Computed values

Calculations on a Se dopant on an O site (site 1 of 4) in Ge1 O4 Sr2 (P2_1/c) (on 1 of 16 sublattice sites) with LDA yield a theoretical largest Eg near the Fermi energy of 2.973 eV and a theoretical HOMO-LUMO gap of 2.973 eV.
With r2SCAN, we obtain for a neutral Y-on-Sc antisite (site 4 of 5) in Al1 N7 Sc5 Y1 (Cm) (28-atom supercell) an average displacement of first-nearest-neighbor atoms away from the defect site of 0.069 Å and a largest host-atom relaxation distance of 0.085 Å.
Calculations on Zn substituting for Mg in Mg2WRh3 (P4/mmm) (1 in 8) with r2SCAN yield a near-Fermi-level density of states (DOS, window half-width ≈ 0.4 eV) of 0.574 states/eV per atom.
With optB88-vdW, we obtain for a neutral Al vacancy in InAlAsSb (R3m) (28-atom cell) (remark: doubtful) a total spin magnetic moment of the cell of 0.001 μB and a maximum site-projected spin moment of 0.000 μB.
Calculations on Co1 Ru3 Si4 Y2 (P-4m2) with BEEF-vdW yield a near-Fermi-level density of states (DOS, window half-width ≈ 0.4 eV) of 0.523 states/eV per atom.
With HISS, we obtain for the (100) facet of Ba1 O3 Pd1 (C2/m) (14.6-Å-thick slab) a theoretical minimum direct band gap of 4.249 eV.
With r2SCAN, we obtain for the (110) surface of VMnFeGa (F-43m) (4.0 Å film) (remark: doubtful) an average nearest-neighbour interatomic distance of 2.444 Å, a vertical distance between the film's topmost and bottommost nuclei of 2.300 Å and a min. internuclear distance of 2.403 Å.
Calculations on the (010) surface of Au3Sb2 (Pbam) (8.4 Å film) with MVS yield a near-Fermi-level density of states (DOS, window half-width ≈ 0.2 eV) of 0.367 states/eV per atom.
With PBEsol, we obtain for F1 La1 O3 Se1 (P2_1/m) a shear sound speed (polycrystalline) of 1.873 km/s and an elastic Debye temperature θD of 233.9 K.
With r2SCAN+rVV10, we obtain for Hf2 S3 Se1 (Pm) (remark: doubtful) a CBM effective mass of 0.58 mₑ.
With r2SCAN, we obtain for a Pb dopant on an In site in Br5 In1 Sn2 (Fmmm) (on 1 of 4 sublattice sites) (remark: doubtful: the moment doesn't fit the electron count, so bands are partly filled on this k-mesh) a total spin magnetic moment of the cell of 0.786 μB and a maximum site-projected spin moment of 0.074 μB.
Calculations on Hf3 N8 V1 Zr4 (R-3m) with HSE12 yield a maximum site-projected spin moment of 2.166 μB.